DFT results

Ru(0001) (clean) vs. a-Al₂O₃ (7.2 OH nm⁻²), initial uptake of (ethylcyclopentadienyl)(pyrrolyl)ruthenium with no inhibitor, precursor partial pressure 10 Pa | transition-state theory on rev-vdW-DF2//r2SCAN+rVV10 (no better than guessing on published processes) (remark: this method missed its lab check on sticking probabilities; first steps on ideal surfaces, not a film's selectivity; one patch of a glass that a learned potential made; the limits are for a further step that takes 1 s or no time; the slab has a lower form; this approach missed its lab check on selectivity; uptake on Al2O3 is rough; uptake on Ru(0001) may be too high) | log10 uptake-rate ratio, Ru(0001) over Al₂O₃, at 250 °C (lower bound) 0.0 | upper bound on log10 of the uptake-rate ratio, Ru(0001) to Al₂O₃, at 250 °C 5.9